DFT results

Task: estimate the r2SCAN+rVV10 result for Ba4SbI5 in #71 (remark: the crystal is unstable).
Answer: energy to give off solid I 2.60 eV per atom

Task: estimate the r2SCAN+rVV10 result for TlGeI3 in Pnma.
Answer: energy to give off solid I 0.47 eV per atom and mass that the first step gives off as I 28.9 %